Calculated properties

formula & space group & system & theory & remark & result \\
\hline
In$_{4}$AuAg & Amm2 & - & r²SCAN+SOC & - & density of states within about 0.4 eV of the Fermi energy 0.331 states/eV per atom \\
PtFePdNi & P2/m & - & r2SCAN meta-GGA & - & K$_{0}$ 205 GPa \\
TiMo5NiPt & Pmm2 & - & r²SCAN+rVV10 & doubtful: it includes the strain energy of another functional's geometry & ΔH$_{f}$ -0.12 eV per atom \\
Pt6Ag2Zn & Fmmm & +3.6% biaxial strain in the (001) plane & PET-OMAD-S (machine-learned potential) & - & average volume per atom 15.4 Å^3/atom \\